DFT results

crystal  system  method  remark  log10 of the rate constant of the reaction from the adsorbed state in s⁻¹ (250 °C)  log10 of the reverse rate constant in s⁻¹ (250 °C)  log10 of the reaction probability per collision (250 °C)
OH-terminated amorphous SiO$_2$ (4.1 OH nm⁻²)  reaction O-H* + HfCp(NMe2)3 → O-Hf(C5H5)(NMe2)2* + HNMe2 (HfCp(NMe2)3 = (cyclopentadienyl)tris(dimethylamido)hafnium) at a full inhibitor layer of butanoic acid (bound by nPrCOOH + OH* → C4H7O2* + H2O; 3.4 per nm²), less one molecule per cell,, 1.45 nm² supercell, gas pressure 10 Pa  transition-state theory on optB88-vdW//r2SCAN+rVV10  not checked against measurements; from a constrained structure, not a true saddle; one patch of a glass that a learned potential made; the slab has a lower form; with estimated vibrations  11.4  6.1  0.0